Simulation summary

Formula; Symmetry; Functional; Remark; Static dielectric constant
CrZrF6; I4/mmm; r2SCAN+U and HSE06; has imaginary modes; 5.8
Li8CeO6; R-3; r2SCAN; -; 12.2
Ba2V4Te3O18; C2/c; r2SCAN; -; 13.8
MgGa2Te3Se; P1, No. 1; r2SCAN and r2SCAN+rVV10; -; 10.0